First-principles data

When Cs2LuScSe4 (R-3m) is calculated with vdW-DF-cx (remark: doubtful: it includes the strain energy of another functional's geometry), the energy of formation is -1.8 eV per atom. We ran r2SCAN on BiLi₃O₄ (P2/c) and found that its energy of formation is -1.7 eV per atom. We ran r2SCAN on AlAu₆Y₂ (C2/m) and found that its energy of formation is -0.7 eV per atom. We ran r²SCAN+SOC on Ag₃Ta₅ (Cmm2) (remark: doubtful: it includes the strain energy of another functional's geometry) and found that its energy of formation is 0.2 eV per atom. When Ga₂Zn₂YSr (P3̄m1) is calculated with SevenNet-l3i5 (machine-learned potential), the energy of formation is -0.5 eV per atom. We ran PBEsol on AuPd₃Lu (P1) (P1 order with 44% unlike pairs) and found that its energy of formation is -0.6 eV per atom. When Pb2ZrO4 (I4/mmm) is calculated with LAK, the energy of formation is -2.3 eV per atom. We ran WC on ZrTaAg8 (Cmmm) (remark: doubtful: it includes the strain energy of another functional's geometry) and found that its energy of formation is 0.1 eV per atom. When ZnSnPb₅Te₇ (R3m) is calculated with r2SCAN, the energy of formation is -0.4 eV per atom. We ran LDA on AuPd₂Ta (I4/mmm) (remark: doubtful: it includes the strain energy of another functional's geometry) and found that its energy of formation is -0.4 eV per atom. We ran OFR2 on BaSrLaRuO6 (F-43m) (remark: not the ground state) and found that its energy of formation is -2.5 eV per atom. When Cs₂HAuCl₆ (I4/mmm) is calculated with r2SCAN, the energy of formation is -1.3 eV per atom.